Calculated properties

formula & space group & case & functional & remark & result \\
\hline
ZrSiSe & P4/nmm & (100) surface & r²SCAN & on (100), next to Si and Zr & activation barrier E$_a$ for dissociative adsorption of H$_2$(g) calculated with the r2SCAN functional 0.03 eV; dissociation barrier of adsorbed H$_2$ (r2SCAN) 0.25 eV; r²SCAN transition state energy for dissociative chemisorption of H$_2$ 0.03 eV; r2SCAN energy of H$_2$ fragments coadsorbed on neighboring sites -0.83 eV \\
Cd$_{14}$Se$_{16}$Ti & Pma2 & - & r²SCAN+rVV10 & - & G-modulus 13 GPa; E 36 GPa \\
CmN & Fm$\bar{3}$m & - & r²SCAN & - & bulk modulus B$_0$ 146 GPa \\
CoTc$_3$(10$\bar{1}$0) slab & P6$_3$/mmc & no spin & r²SCAN & - & work function φ 4.67 eV \\
Cu$_3$Hg$_2$Pd$_2$ & Cmcm & - & r²SCAN & - & enthalpy of formation -0.09 eV/atom \\
Li3LuN2 & Ia-3 & - & r²SCAN & - & density 5.52 g/cc; E$_{compound}$ − E$_{competing}$ phases -17 meV/atom; E$_{coh}$ 4.11 eV/atom \\
Sn$_2$Zr(311) slab & Fddd & - & r²SCAN & - & surface energy per unit area 1.09 J m⁻² \\
Hf$_3$Sc$_2$ & Cmcm & - & r²SCAN & - & enthalpy of formation 0.01 eV/atom \\
Al$_2$Hf & P6$_3$/mmc & no spin & r²SCAN & - & theoretical E$_{gap}$ 0.00 eV \\
CoGeTa & Pnma & - & r²SCAN & - & enthalpy of formation -0.36 eV/atom \\
Ca$_2$CdMg$_3$P$_4$ & P$\bar{3}$m1 & - & r²SCAN & - & bulk modulus B$_0$ 62 GPa \\
Sr9YV6O26 & Pm & - & r²SCAN+U & - & theoretical minimum vertical gap between the valence and conduction bands 1.17 eV \\